Computed values

According to RPBE//rev-vdW-DF2, the reaction Mo((CH3)3CN)2(N(CH3)2)2(g) + 2/3 (CH3)2NNH2(g) → Mo(s) + 8/3 CH3C(CH3)NH(g) + 5/3 HN(CH3)2(g) + CH3NCH2(g) (remark: this method missed its lab check, putting depositions too far uphill) has an electronic reaction energy ΔEr of 0.66 eV, a ΔG_rxn (200 °C, each gas at 1 bar) of -2.52 eV, a ΔG_rxn (300 °C, each gas at 1 bar) of -3.13 eV and a ΔG_rxn (400 °C, each gas at 1 bar) of -3.74 eV.